First-principles data

| Formula | Case | Functional | Remark | Indium–carbon bond length [Å] | Shortest In–O bond [Å] | Longest In–O bond [Å] | Height h above the top non-H atom of the adsorbate-free slab [Å] |
|---|---|---|---|---|---|---|---|
| α-cristobalite SiO2(101) slab with single (Q3) silanols at a coverage of 4.9 nm⁻² | In atom (in C2H8HfInO3; bonded to 2 C and 2 O) of the adsorbed product of the step Hf-O-H* + InMe3 → Hf-O-InMe2* + CH4 (earlier: HfCl4 binds at O-H and loses Cl as HCl, then H2O replaces the grafted group's Cl with OH, releasing HCl (three times)), adsorption density 0.61 nm⁻² | r2SCAN+rVV10 | the product may have lower forms | 2.14 | 2.14 | 2.35 | 2.9 |